short-circuited W(110)/Hf0.5Zr0.5O2(001)/W(110) capacitor with a polar Pca2_1 film, 8 cation planes thick, ordered alloy, bcc W strained to fit the film, abrupt single-domain model, polarization counted from cubic fluorite, with 1 O removed for each outermost cation at its top interface, polarized toward the top interface by PBEsol on r²SCAN+rVV10 geometries (remark: not checked against measurements) → out-of-plane electric field in the film (negative if it opposes the polarization) -4.4 MV/cm